Calculated properties

We ran r2SCAN on a neutral Ti monovacancy (V_Ti) (site 1 of 2) in C5OTi6 (space group C2/m) (36-atom cell, μi = μi(pure element)) and found that its formation energy is 6.97 eV.